First-principles data

Ta₂Nb₂C₅ [Cm], -2.4% (001) biaxial strain
functional: r2SCAN
lattice constant a: 9.744 Å
lattice constant b: 4.276 Å
lattice constant c: 7.055 Å
density: 9.546 g/cm³
mean distance to the nearest neighbour: 2.140 Å
shortest distance from C to its first shell of neighbours: 2.133 Å

HfZrTaS6 [Cm]
functional: r²SCAN+D3(BJ)
lattice constant a: 13.29 Å
lattice constant b: 3.536 Å
lattice constant c: 8.500 Å
density: 5.562 g/cm³
mean distance to the nearest neighbour: 2.495 Å
β of the conventional cell: 106.0 °

lanthanum orthoferrite [Imma], -1.6% (001) biaxial strain
functional: r2SCAN
lattice constant a: 5.449 Å
lattice constant b: 7.746 Å
lattice constant c: 5.663 Å
density: 6.745 g/cm³
mean distance to the nearest neighbour: 2.074 Å
shortest distance from La to its first shell of neighbours: 2.385 Å
experiment: unstrained LaFeO3 (orthorhombic, Pnma): density 6.63 g/cm³

3R-WS2 [R3m], +1% uniaxial strain along [1-100]
functional: HSE06+D3
lattice constant a: 3.167 Å
lattice constant c: 18.90 Å
density: 7.572 g/cm³
mean distance to the nearest neighbour: 2.391 Å
shortest distance from S to its first shell of neighbours: 2.391 Å
longest distance from S to its first shell of neighbours: 2.400 Å
experiment: unstrained WS2 (3R, R3m): a = 3.162, c = 18.35 Å, density 7.73 g/cm³